{"compound": "2H-SnS2", "space_group": "P-3m1", "system": "at p = 1 GPa", "method": "PET-MAD-S 1.6+D3(BJ) (machine-learned potential)", "atomic volume [Å3/atom]": 22}